DFT results

C_N (site 2 of 2) in boron nitride (No. 187) (1 in 18) was studied in r2SCAN+rVV10, where its lattice constant a equals 2.513 Å, its lattice constant c equals 6.443 Å, its mean distance from the doped site to its 3 nearest neighbours equals 1.504 Å and its change in volume per atom equals 0.726 %.
Within HSE06@PBE, Ga3PAs2 (Imm2) is found to have a theoretical band gap of 1.72 eV.
Sc2InAl3N6 (P3m1) was studied in DFT-PBE, where its hole mass (harmonic mean over directions) equals 0.629 m_e, its shear modulus (Hill average) equals 62.96 GPa, its Young's modulus (Hill average) equals 166.4 GPa, its elastic constant C11 equals 257.7 GPa, its elastic constant C12 equals 106.5 GPa and its elastic constant C13 equals 109.1 GPa.
Within DFT-PBEsol, AsB₆Ga (No. 5) is found to have a density of states within about 0.4 eV of the Fermi level of 0.133 states/eV per atom.
Within DFT-PBEsol, B2 TiRu (Pm-3m) is found to have a density of states within about 0.4 eV of the Fermi level of 0.289 states/eV per atom.
Within DFT-PBEsol, a hexagonal niobium disilicide(0001) slab (10.9 Å film) is found to have a mean distance to the nearest neighbour of 2.573 Å, a distance between the film's outermost nuclei of 8.834 Å and a shortest distance between two atoms of 2.543 Å.
Within DFT-PBEsol, Al_Si in N₂OSiTi (No. 9) (1 in 6) is found to have a theoretical widest gap near the Fermi level of 2.567 eV and a theoretical gap between filled and empty levels of 0.000 eV.
Within DFT-PBEsol, O₄RuW (No. 65) is found to have a density of states within about 0.2 eV of the Fermi level of 0.461 states/eV per atom.